Computed values

We ran r2SCAN meta-GGA on a configurationally random alloy of Sr$_{0.125}$Ba$_{0.875}$Cu$_2$O$_2$ (I4$_1$/amd) and found that its avg. NN spacing (Ba–O) is 2.79 Å and its avg. NN spacing (Sr–O) is 2.63 Å.
When a configurationally random alloy of Sr$_{0.743}$Pb$_{0.257}$Te (Fm-3m) is calculated with r2SCAN+rVV10, the avg. NN spacing (Pb–Te) is 3.29 Å and the avg. NN spacing (Sr–Te) is 3.32 Å.